{"formula": "RuAl", "sg": "Pm-3m", "case": "randomly placed Ga atoms on Al sites, 25.0 per 100 lattice sites, or 50% of the Al sites", "xc": "PBEsol", "typical spacing from one aluminum atom to the closest other aluminum atom [Å]": 2.95, "typical nearest-neighbor distance from Al to Ga [Å]": 2.97, "typical nearest-neighbor distance from Al to Ru [Å]": 2.57, "typical spacing from one gallium atom to the closest other gallium atom [Å]": 2.99, "typical nearest-neighbor distance from Ga to Ru [Å]": 2.56, "typical spacing from one ruthenium atom to the closest other ruthenium atom [Å]": 2.96}